DFT results

Task: estimate the r2SCAN+rVV10 result for RbTaB6O12 (P213).
Answer: atomic volume 13.0 Å^3/atom

Q: What does r2SCAN+rVV10 with independent particles and HSE06's gap give for LiAgTe2 (Pnma)?
A: The electronic contribution to the relative permittivity at the independent-particle level is 11.63, the spread in the absorption edge across light polarizations is 0.30 eV, the photovoltaic efficiency limit for an absorber thickness of 30 nm is 15.6 % and the optical absorption coefficient α at 589 nm is 22.07 per μm.

Task: estimate the hybrid DFT (HSE06) result for TaSe2Cl2 (C2/m).
Answer: theoretical min. direct gap 1.27 eV

Task: estimate the DFT (r2SCAN) result for CsBO2 (cesium metaborate) (Cmc2_1).
Answer: optical permittivity ε_opt 2.54, lowest zone-center optical phonon frequency 42 1/cm and top of the phonon spectrum at Γ with the LO–TO correction applied 1534 1/cm

Task: estimate the DFT (r2SCAN) result for Ag4IBr4Cl (Cm).
Answer: ΔHf -0.39 eV/atom

Task: estimate the DFT (r2SCAN) result for OsPdP6 (C2/m).
Answer: net magnetization 0.00 μ_B/atom

Q: What does DFT (r2SCAN) give for Ni4Si3P9 (R3)?
A: The volumetric mass density is 4.17 g cm⁻³, the E_compound − E_competing phases is 39 meV atom⁻¹, the atomisation energy per atom is 4.28 eV/atom and the electronic DOS g(EF) is 0.34 per eV per atom.

Q: What does DFT (r2SCAN) give for VSb (I41md) (no spin)?
A: The atomic volume is 18.8 Å^3/atom.

Task: estimate the DFT (r2SCAN) result for AuSnP (Cc).
Answer: volumetric mass density 8.25 g cm⁻³, E_compound − E_competing phases -56 meV atom⁻¹ and atomisation energy per atom 3.51 eV/atom

Q: What does r2SCAN+rVV10 give for Cu2CrSnS4 (I-42m)?
A: The atomic volume is 19.9 Å^3/atom.

Task: estimate the r2SCAN+rVV10 result for LiInGeTe4 (I-4).
Answer: atomic volume 33.7 Å^3/atom

Task: estimate the anisotropic Eliashberg theory in PBEsol result for Zr4CuP (P4/mcc).
Answer: superconducting critical temperature Tc (anisotropic Migdal–Eliashberg) 1.7 K

Task: estimate the DFT (r2SCAN) result for MgTiB4 (Immm).
Answer: ΔHf -0.57 eV/atom

Task: estimate the PBEsol, for one domain at 0 K result for NaSnF3 (sodium trifluorostannate) (R3c).
Answer: unsigned longitudinal piezoelectric modulus d in the c direction 22.5 pC/N

Q: What does DD-r2SCANH with spin-orbit coupling give for Sn2SeI2 (R-3m)?
A: The bandgap difference (lowest direct − fundamental, DD-r2SCANH) is 0.00 eV.

Q: What does hybrid DFT (HSE06) give for LiCrSnSe4 (P2/m)?
A: The theoretical min. direct gap is 1.46 eV.